Calculated properties

Compound; Space group; Theory; Result
TbPt2Sn; P63/mmc; r2SCAN meta-GGA; density of states at the Fermi level with spin-orbit coupling 0.44 per eV per atom
MnNiIrAl; F-43m; r2SCAN meta-GGA; "density of states at the Fermi level with spin-orbit coupling 0.25 per eV per atom; E_coh with spin-orbit coupling 5.09 eV atom⁻¹"
Hf4SiC2Sb; P-6m2; r2SCAN meta-GGA; density of states at the Fermi level with spin-orbit coupling 0.43 per eV per atom
Y2Pd4SnGe3; P-4m2; r2SCAN meta-GGA; density of states at the Fermi level with spin-orbit coupling 0.52 per eV per atom
La2Ni4GeSb3; P-4m2; r2SCAN meta-GGA; density of states at the Fermi level with spin-orbit coupling 0.49 per eV per atom
Ir2Ga9; P21/c; r2SCAN meta-GGA; density of states at the Fermi level with spin-orbit coupling 0.21 per eV per atom
LaYCu4Sn4; P4mm; r2SCAN meta-GGA; density of states at the Fermi level with spin-orbit coupling 0.32 per eV per atom
K2Cu3US5; Cmcm; r2SCAN meta-GGA; density of states at the Fermi level with spin-orbit coupling 0.31 per eV per atom
In4Ga2Bi; Cmmm; r2SCAN meta-GGA; density of states at the Fermi level with spin-orbit coupling 0.45 per eV per atom
La2OsPtP2O2; P-4m2; r2SCAN meta-GGA; "density of states at the Fermi level with spin-orbit coupling 0.30 per eV per atom; E_coh with spin-orbit coupling 6.21 eV atom⁻¹"
RhSnSb; P21/c; r2SCAN meta-GGA; density of states at the Fermi level with spin-orbit coupling 0.47 per eV per atom
Cr2ZrSbO8; Cmmm; r2SCAN+U; density of states at the Fermi level with spin-orbit coupling 0.30 per eV per atom
Y3Pt4Ge13; R3c; r2SCAN meta-GGA; density of states at the Fermi level with spin-orbit coupling 0.27 per eV per atom
SrIn3Bi3; P21/m; r2SCAN+rVV10; density of states at the Fermi level with spin-orbit coupling 0.47 per eV per atom
Ti5AlSn3; P63/mcm; r2SCAN meta-GGA; density of states at the Fermi level with spin-orbit coupling 0.61 per eV per atom
La2Ni4AlSn3; P-4m2; r2SCAN meta-GGA; density of states at the Fermi level with spin-orbit coupling 0.70 per eV per atom